First-principles data

Li₄Ti₂SiGeO₁₀ (P4̄m2); LDA+U (remark: doubtful: it includes the strain energy of another functional's geometry); mixing enthalpy with respect to P4/nmm Li₂TiGeO₅ and P4/nmm Li₂TiSiO₅ 2.848 meV/atom